Simulation summary

When the Ge–vacancy complex (Ge_Ga–V_N) in alpha-GaN (charge +1, spin 1/2, about C3v symmetry, nucleus: Ga with 4 N at 1.94 to 1.97 Å, 3.23 Å from the atom with the most spin, mean of 3 alike) is calculated with DFT-HSE06 (remark: the isotropic part lacks core polarization), the smallest-magnitude principal value of the ⁶⁹Ga hyperfine tensor is 30.0 MHz, the ⁶⁹Ga A-tensor eigenvalue of intermediate magnitude is 30.3 MHz and the gallium-69 hyperfine parameter along the principal axis of strongest coupling is 41.2 MHz.